Simulation summary

Ag4OF in P2/m / SevenNet-l3i5 (machine-learned potential) / mixing energy relative to Ag2F and Ag2O in the P-3m1 structure: -15.68 meV per atom